First-principles data

Within a dielectric-dependent hybrid + spin-orbit coupling, La0.5Bi0.5GaO3/Na0.5Ag0.5Ta0.25Nb0.75O3 grown on SrTiO3(001) (remark: this method failed a lab check: barrier for electrons) is found to have a CBO (Na0.5Ag0.5Ta0.25Nb0.75O3 relative to La0.5Bi0.5GaO3) of -1.247 eV.

Within r²SCAN with HSE06 band edges, W3Al on an a-SiO2 substrate (remark: a learned potential made the glass; doubtful) is found to have a hole injection barrier of 4.984 eV.

the a-La0.7Si0.3O1.65/MoS2 monolayer heterojunction was studied in dielectric-dependent PBE0 (remark: a learned potential made the glass; this method failed its lab check), where its calculated Eg (insulator) equals 6.031 eV.

Within r²SCAN+rVV10, hexagonal Ru7B3 (0001) on hexagonal La (0001) is found to have an interfacial work of separation of 4.04 J/m^2, a closest atomic contact across the interface of 2.64 angstrom and a work function of Ru7B3 minus that of La of 1.27 eV.

Within r²SCAN with HSE06 band edges, the Tm/InAlAs2 (110) interface (remark: this method failed a lab check: a barrier's change between two contacts on one III–V crystal; this method failed a lab check: a barrier's change between two nitrides or other such compounds on Si or Ge; 4f levels left out) is found to have an electron injection barrier of 0.29 eV and a hole injection barrier of 1.07 eV.

Within r²SCAN+rVV10, C15 YRh2 (111) on cubic Cu3Au (111) is found to have an interfacial work of separation of 3.26 J/m^2, a closest atomic contact across the interface of 2.61 angstrom and a work function of YRh2 minus that of Cu3Au of -1.36 eV.

cubic CdTe (110) covered by cubic Nb3Pt (110) was studied in r²SCAN+rVV10 with HSE06 band edges (remark: this method failed a lab check: a barrier's change between two metals on one substrate), where its electron injection barrier equals 0.18 eV and its hole injection barrier equals 1.11 eV.

La (001) deposited on BAs (110) (zinc blende type) was studied in r²SCAN+rVV10, where its equilibrium interfacial distance d0 equals 2.10 angstrom.

Within r²SCAN+rVV10 with HSE06 band edges, P-4m2 InGaAs2(112) [zincblende (110)] on I-42d CuInSe2(110), fit 2 (remark: not checked against measurements) is found to have a VBO (InGaAs2 relative to CuInSe2) of 0.35 eV and a CBO (InGaAs2 relative to CuInSe2) of 0.17 eV.

α-Ga (100) on cubic SrSe (100) was studied in r²SCAN+rVV10, where its closest atomic contact across the interface equals 2.68 angstrom and its interface dipole equals 1.18 eV.

Within r2SCAN meta-GGA, Ir3Sb on an a-ZrO2 substrate (remark: a learned potential made the glass; this method failed a lab check: effective work function on HfO₂) is found to have an effective workfunction Φ_eff of 4.769 eV.

Within r2SCAN meta-GGA, the ZrB12/3C-SiC (001) interface is found to have an interface energy of 1.60 J/m^2.

the monoclinic Ta2O5 (100)/rhombohedral BiAlO3 (11-20) heterojunction was studied in r²SCAN+rVV10 with HSE06 band edges, where its VBO (Ta2O5 relative to BiAlO3) equals -0.52 eV.

Within r²SCAN+rVV10 with HSE06 band edges, the orthorhombic La4O4Se3 (100)/hexagonal SrAgP (10-10) heterojunction is found to have a VBO (La4O4Se3 relative to SrAgP) of -1.33 eV and a CBO (La4O4Se3 relative to SrAgP) of -0.05 eV.

the Pt2Sn3/6H-SiC (000-1) interface was studied in r2SCAN meta-GGA, where its interface energy equals 1.11 J/m^2.

Within r2SCAN meta-GGA, amorphous Zr0.6Mg0.4O1.6 on GaN (remark: a learned potential made the glass) is found to have a dielectric film density of 4.557 g/cm3 and a gate dielectric optical permittivity ε_opt of 3.911.